Calculated properties

At the DFT-r2SCAN level, Ag₃Ba in Pmmn, #59 shows an average QTAIM charge of Ba of 1.26 e and an average QTAIM charge of Ag of -0.42 e.
According to DFT-r2SCAN, ReCa₃Na₃O₈ in R3̄m, #166 has an average QTAIM charge of Na of 0.87 e, an average QTAIM charge of Ca of 1.55 e, an average QTAIM charge of Re of 3.08 e and an average QTAIM charge of O of -1.29 e.
At the r²SCAN+rVV10 level, Cs2Rb3TlI6 in C2/m shows an average QTAIM charge of Cs of 0.80 e, an average QTAIM charge of Rb of 0.82 e, an average QTAIM charge of Tl of 0.62 e and an average QTAIM charge of I of -0.78 e.
At the r²SCAN+rVV10 level, C₇H₇ClO₂S in P2₁/c, #14 shows an average QTAIM charge of C of 0.23 e, an average QTAIM charge of H of 0.10 e, an average QTAIM charge of O of -1.15 e, an average QTAIM charge of S of 0.28 e and an average QTAIM charge of Cl of -0.31 e.
According to r²SCAN+rVV10, C₄H₁₂Cl₉NW₃ in P3̄m1, #164 has an average QTAIM charge of N of -1.05 e, an average QTAIM charge of H of 0.08 e, an average QTAIM charge of W of 1.39 e, an average QTAIM charge of C of 0.24 e and an average QTAIM charge of Cl of -0.56 e.
According to DFT-r2SCAN, Mo₂W₅Nb in I4/mmm, #139 has an average QTAIM charge of Nb of 0.80 e, an average QTAIM charge of W of -0.19 e and an average QTAIM charge of Mo of 0.07 e.
According to r²SCAN+U, ULa₃O₇ in Cmcm, #63 has an average QTAIM charge of La of 2.16 e, an average QTAIM charge of U of 2.78 e and an average QTAIM charge of O of -1.32 e.
At the r²SCAN+rVV10 level, AgRb₄I₅ in I4, #79 shows an average QTAIM charge of Rb of 0.82 e, an average QTAIM charge of Ag of 0.42 e and an average QTAIM charge of I of -0.74 e.
According to DFT-r2SCAN, Sc₆C₂AsS₃ in C2/m, #12 has an average QTAIM charge of Sc of 1.73 e, an average QTAIM charge of C of -2.21 e, an average QTAIM charge of As of -1.67 e and an average QTAIM charge of S of -1.44 e.
At the r²SCAN+rVV10 level, Mn₂LaBaSe₅ in P4/mmm, #123 shows an average QTAIM charge of Ba of 1.55 e, an average QTAIM charge of La of 1.86 e, an average QTAIM charge of Mn of 1.14 e and an average QTAIM charge of Se of -1.14 e.
At the r²SCAN+rVV10 level, GaY₄Te₃ in Cmmm, #65 shows an average QTAIM charge of Y of 1.66 e, an average QTAIM charge of Ga of -2.20 e and an average QTAIM charge of Te of -1.48 e.
According to r²SCAN+U+rVV10, VOBrCl in C2, #5 has an average QTAIM charge of V of 1.96 e, an average QTAIM charge of O of -0.93 e, an average QTAIM charge of Br of -0.47 e and an average QTAIM charge of Cl of -0.56 e.
According to DFT-r2SCAN, AuAg₄Pd in C2/m, #12 has an average QTAIM charge of Pd of -0.17 e, an average QTAIM charge of Ag of 0.12 e and an average QTAIM charge of Au of -0.32 e.
At the DFT-r2SCAN level, PtLiRb₃O₄ in C2/c, #15 shows an average QTAIM charge of Rb of 0.84 e, an average QTAIM charge of Li of 0.88 e, an average QTAIM charge of Pt of 1.18 e and an average QTAIM charge of O of -1.14 e.
At the r²SCAN+U level, Cs2NaCrF6 in R-3m shows an average QTAIM charge of Cs of 0.92 e, an average QTAIM charge of Na of 0.90 e, an average QTAIM charge of Cr of 2.04 e and an average QTAIM charge of F of -0.80 e.
According to r²SCAN+rVV10, Pb3Cu2I8 in C2/m has an average QTAIM charge of Pb of 0.98 e, an average QTAIM charge of Cu of 0.36 e and an average QTAIM charge of I of -0.46 e.
According to r²SCAN+rVV10, YKP₂Se₆ in P2₁2₁2₁, #19 has an average QTAIM charge of K of 0.85 e, an average QTAIM charge of Y of 1.96 e, an average QTAIM charge of P of 0.41 e and an average QTAIM charge of Se of -0.60 e.
According to DFT-r2SCAN, Rh₄YBa in F4̄3m, #216 has an average QTAIM charge of Ba of 1.01 e, an average QTAIM charge of Y of 1.71 e and an average QTAIM charge of Rh of -0.68 e.
According to r²SCAN+rVV10, CuPrSrSe₃ in Pnma, #62 has an average QTAIM charge of Sr of 1.53 e, an average QTAIM charge of Pr of 1.86 e, an average QTAIM charge of Cu of 0.28 e and an average QTAIM charge of Se of -1.22 e.
According to DFT-r2SCAN, NbHf₃N in Pm3̄m, #221 has an average QTAIM charge of Hf of 1.03 e, an average QTAIM charge of Nb of -1.02 e and an average QTAIM charge of N of -2.06 e.
At the r²SCAN+rVV10 level, FrBr in Fm3̄m, #225 shows an average QTAIM charge of Fr of 0.84 e and an average QTAIM charge of Br of -0.84 e.
At the DFT-r2SCAN level, Rh₃FeMg₂ in P4/mmm, #123 shows an average QTAIM charge of Mg of 1.58 e, an average QTAIM charge of Fe of 0.69 e and an average QTAIM charge of Rh of -1.29 e.
According to DFT-r2SCAN, EuTiO3Cl in C2/m has an average QTAIM charge of Eu of 2.09 e, an average QTAIM charge of Ti of 2.34 e, an average QTAIM charge of O of -1.23 e and an average QTAIM charge of Cl of -0.75 e.
According to DFT-r2SCAN, SnAuSr₂ in P4/mmm, #123 has an average QTAIM charge of Sr of 1.35 e, an average QTAIM charge of Au of -1.22 e and an average QTAIM charge of Sn of -1.48 e.
According to DFT-r2SCAN, Al₃Pd₁₂Nb in P4/mmm, #123 has an average QTAIM charge of Nb of 1.55 e, an average QTAIM charge of Pd of -0.55 e and an average QTAIM charge of Al of 1.69 e.
According to r²SCAN+rVV10, PaRb₃Sb₃Se₈ in R3̄m, #166 has an average QTAIM charge of Rb of 0.80 e, an average QTAIM charge of Pa of 2.07 e, an average QTAIM charge of Sb of 1.09 e and an average QTAIM charge of Se of -0.97 e.
At the DFT-r2SCAN level, Sn₅Co₄ in P2₁/m, #11 shows an average QTAIM charge of Co of -0.25 e and an average QTAIM charge of Sn of 0.20 e.
According to DFT-r2SCAN, HfY₄As₅ in I4/m, #87 has an average QTAIM charge of Y of 1.79 e, an average QTAIM charge of Hf of 1.87 e and an average QTAIM charge of As of -1.80 e.
At the r²SCAN+rVV10 level, Cs2KInCl5 in Cmc21 shows an average QTAIM charge of Cs of 0.86 e, an average QTAIM charge of K of 0.86 e, an average QTAIM charge of In of 1.23 e and an average QTAIM charge of Cl of -0.76 e.
At the DFT-r2SCAN level, Al₆Sr₅ in P6̄m2, #187 shows an average QTAIM charge of Sr of 1.22 e and an average QTAIM charge of Al of -1.02 e.
At the r²SCAN+U level, Pb₃Cr₂P₄O₁₆ in P2₁/c, #14 shows an average QTAIM charge of Pb of 1.52 e, an average QTAIM charge of Cr of 2.01 e, an average QTAIM charge of P of 3.87 e and an average QTAIM charge of O of -1.50 e.
According to DFT-r2SCAN, Al₅Co in Pmma, #51 has an average QTAIM charge of Co of -4.80 e and an average QTAIM charge of Al of 0.96 e.